formula	space group	system	theory	result
ordered Hf<sub>0.5</sub>Zr<sub>0.5</sub>O<sub>2</sub>	C2/m, #12	-	GGA-PBEsol	lowest zone-centre optic mode frequency (negative when imaginary) 69.66 cm^-1
Ni<sub>2</sub>Co<sub>3</sub>Pd	P-6m2, #187	-0.5% biaxial strain parallel to (11-20)	PET-OMat-S (machine-learned potential)	lowest zone-centre optic mode frequency (negative when imaginary) 69.55 cm^-1
Hg3SSeTe	No. 44	-	GGA-PBEsol	lowest zone-centre optic mode frequency (negative when imaginary) 16.36 cm^-1; direction-averaged lattice contribution to the thermal conductivity at room temperature 0.546 W/mK; orientation-averaged phonon thermal conductivity at room temperature for isotopically pure material 0.547 W/mK
Ti<sub>4</sub>RhPd	P4/mmm, #123	-3% (001) biaxial strain, out-of-plane dimension fixed	PET-OMat-S (machine-learned potential)	lowest zone-centre optic mode frequency (negative when imaginary) 107.9 cm^-1
SrAg2O2	P-3m1	-	SevenNet-0 (machine-learned potential)	lowest zone-centre optic mode frequency (negative when imaginary) 66.51 cm^-1
ZrTa<sub>2</sub>C	Cmmm, #65	+1% biaxial strain parallel to (001)	HISS	lowest zone-centre optic mode frequency (negative when imaginary) 128.8 cm^-1
CdGeP<sub>2</sub> chalcopyrite	-	-0.5% uniaxial deformation along [001]	PET-OMat-S (machine-learned potential)	lowest zone-centre optic mode frequency (negative when imaginary) 62.41 cm^-1
ScCo<sub>4</sub>Zn	F-43m, #216	+3% uniaxial deformation along [111]	GGA-PBEsol	lowest zone-centre optic mode frequency (negative when imaginary) 124.1 cm^-1
ordered GaAs<sub>0.8</sub>Sb<sub>0.2</sub>	R3m, #160	-	GGA-PBEsol	lowest zone-centre optic mode frequency (negative when imaginary) 37.35 cm^-1
Sr<sub>2</sub>ZnPAs	Cmc2<sub>1</sub>, #36	-	GGA-PBEsol	lowest zone-centre optic mode frequency (negative when imaginary) 76.36 cm^-1; direction-averaged lattice contribution to the thermal conductivity at room temperature 1.912 W/mK; orientation-averaged phonon thermal conductivity at room temperature for isotopically pure material 1.923 W/mK
Nb<sub>4</sub>CN	P-3m1, #164	-	GGA-PBEsol	lowest zone-centre optic mode frequency (negative when imaginary) 80.26 cm^-1; phonon contribution to the basal-plane electrical resistivity at room temperature 22.80 μΩ cm; phonon resistivity ρ<sub>ph</sub> parallel to c at room temperature 19.71 μΩ cm; λ<sub>ep</sub> 0.444; electronic mean free path at room temperature 6.180 nm
Sr<sub>2</sub>OsGa	R3m, #160	-	SevenNet-l3i5 (machine-learned potential)	lowest zone-centre optic mode frequency (negative when imaginary) 55.14 cm^-1